First-principles data

Compound  Space group  Functional  Calculated density [g/cm³]  Mean NN distance [Å]  a-axis length [Å]  Length of lattice vector b [Å]  Unit cell dimension c [Å]  Mean distance between the nitrogen site and the 4 closest atoms [Å]
In2Ga3N2As3  Imm2  r2SCAN  5.891  2.247  3.753  3.874  26.82  2.170